Crystal	Symmetry	Case	Method	Remark	Substitution energy [eV]
stannite Cu$_{2}$HgSnSe$_{4}$	I$\bar{4}$2m, tetragonal	Si on the Sn site, 1 in every 5 substituted	rMS-RPBEl	doubtful: it includes the strain energy of another functional's geometry	0.0
monoclinic gadolinia	-	Lu on the Gd site (site 1 of 3), 1 in every 12 substituted	MACE-MPA-0 (machine-learned potential)	-	-0.3
tetragonal SrCa$_{2}$Cu$_{2}$	P4/mbm, tetragonal	K on the Sr site, 1 in every 6 substituted	PET-OMat-S (machine-learned potential)	-	0.7
WGe2	I4/mmm	Pt substituting for W, 1 in 9	MACE-MPA-0 (machine-learned potential)	-	0.3
hexagonal Au$_{2}$ZnGa$_{2}$	P6$_{3}$/mmc, hexagonal	Cd on the Au site, 1 in every 12 substituted	rMS-RPBEl	doubtful: it includes the strain energy of another functional's geometry	1.0
monoclinic LaRuSi$_{2}$	P2$_{1}$/m, monoclinic	Ba on the La site, 1 in every 8 substituted	r2SCAN+SOC	doubtful: it includes the strain energy of another functional's geometry	1.7
orthorhombic Hf$_{4}$TiC$_{2}$N$_{3}$	Immm, orthorhombic	P on the C site, 1 in every 6 substituted	SOGGA	doubtful: it includes the strain energy of another functional's geometry	1.7
MgO8Cl2	P21/c	N substituting for O (site 4 of 4), 1 in 32	SevenNet-0 (machine-learned potential)	-	4.1
Cu3VSe2Te2	Cmm2	Bi substituting for Te, 1 in 8	DFT-r2SCAN	-	1.7
orthorhombic FeAl$_{6}$	Cmcm, orthorhombic	Hf on the Al site (site 2 of 3), 1 in every 24 substituted	DFT (LDA)	doubtful: it includes the strain energy of another functional's geometry	-0.2
orthorhombic magnesium tetraboride	Pnma, orthorhombic	Be on the B site (5-fold site), 1 in every 32 substituted	DFT (LDA)	doubtful	1.6
hexagonal tungsten disilicide	P6$_{2}$22, hexagonal	Fe on the W site, 1 in every 9 substituted	DFT-HSE06	doubtful: it includes the strain energy of another functional's geometry	1.4